r2SCAN+D4 run on BiSb [R-3m, rhombohedral] finished: average volume per atom = 35 A^3/atom
DFT (r2SCAN) run on Sc₂HfN [C2/m, monoclinic] finished: average volume per atom = 17 A^3/atom
DFT (r2SCAN) run on PdRuMoO6 [P-1] finished: average volume per atom = 11 A^3/atom
DFT-PBEsol run on CaMgCoNi₃ [R3m, rhombohedral] finished: average volume per atom = 14 A^3/atom
DFT (r2SCAN) run on Ca₂Cu₂Te₃ [C2/m, monoclinic] finished: average volume per atom = 28 A^3/atom
DFT (r2SCAN) run on Ti₄In₃B₂ [Cmmm, orthorhombic] finished: average volume per atom = 16 A^3/atom
DFT (r2SCAN) run on Ba2SnGeO6 [R-3m] finished: average volume per atom = 14 A^3/atom
DFT (r2SCAN) run on BaGa12O19 [P63mc] finished: average volume per atom = 10 A^3/atom
DFT (r2SCAN) run on Sr₂YSnN₃ [P2₁/m, monoclinic] finished: average volume per atom = 19 A^3/atom
DFT (r2SCAN) run on CaLaNi₄Pt₆ [P6/mmm, hexagonal] finished: average volume per atom = 17 A^3/atom
DFT (r2SCAN) run on Fe₄CoAl₄Si [Pm, monoclinic] finished: average volume per atom = 12 A^3/atom
DFT (r2SCAN) run on Ca₄MgNiSi₂ [I4/mcm, tetragonal] finished: average volume per atom = 23 A^3/atom
DFT (r2SCAN) run on W₄Fe₂Ge [I4/mmm, tetragonal] finished: average volume per atom = 15 A^3/atom
DFT (r2SCAN) run on ScAu₂Al [Fm-3m, cubic] finished: average volume per atom = 18 A^3/atom
DFT (r2SCAN) run on CaRuSiSe₅ [Pmmn, orthorhombic] finished: average volume per atom = 26 A^3/atom
DFT (r2SCAN) run on BaYCuO₃ [P2/c, monoclinic] finished: average volume per atom = 18 A^3/atom
DFT (r2SCAN) run on Fe₃Co₃Zn₂ [R-3m, rhombohedral] finished: average volume per atom = 12 A^3/atom
r2SCAN+rVV10 run on SnNbF₆ [P-3, trigonal] finished: average volume per atom = 15 A^3/atom
r2SCAN+rVV10 run on VSbF₈ [P2₁/c, monoclinic] finished: average volume per atom = 14 A^3/atom
r2SCAN+rVV10 run on PdZrF8 [P21/c] finished: average volume per atom = 13 A^3/atom
r2SCAN+U run on Ru₂VO₄F₂ [Pmn2₁, orthorhombic] finished: average volume per atom = 11 A^3/atom
r2SCAN+rVV10 run on MnGeS₃ [C2, monoclinic] finished: average volume per atom = 22 A^3/atom
DFT (r2SCAN) run on Ti₂Mn [I4/mmm, tetragonal] finished: average volume per atom = 15 A^3/atom
DFT (r2SCAN) run on ZnRu2O5 [Imm2] finished: average volume per atom = 11 A^3/atom
r2SCAN+rVV10 run on Cr₂GeTe₃ [P2₁/m, monoclinic] finished: average volume per atom = 25 A^3/atom
DFT (r2SCAN) run on TaF [Pm-3m, cubic] finished: average volume per atom = 14 A^3/atom
r2SCAN+rVV10 run on CuCdSi₃As₅ [Pca2₁, orthorhombic] finished: average volume per atom = 22 A^3/atom
DFT-PBEsol run on Rh₃WO₈ [P2, monoclinic] finished: average volume per atom = 10 A^3/atom
DFT (r2SCAN) run on Cu2ZnO2 [P41212] finished: average volume per atom = 12 A^3/atom
r2SCAN+rVV10 run on Hf₂TeO₆ [P-1, triclinic] finished: average volume per atom = 12 A^3/atom
DFT (r2SCAN) run on V2Cr3Si [P4/nmm] finished: average volume per atom = 13 A^3/atom
DFT (r2SCAN) run on Cs₄₈CrAg₁₅Te₁₆ [I4mm, tetragonal] finished: average volume per atom = 54 A^3/atom